Simulation summary

Compound & Space group & Case & Method & Result \\
\hline
Ta2Si & I4/mcm & Ti substituting for Ta, 1 in 16 & DFT (r2SCAN) & electronic density of states near the Fermi level (within about 0.4 eV) 0.546 states/eV per atom \\
Ti2Ta2Co & I4/mmm & - & hybrid DFT (HSE06) & electronic density of states near the Fermi level (within about 0.4 eV) 0.844 states/eV per atom; largest local spin magnetic moment μ$_{spin}$ 1.626 Bohr magnetons \\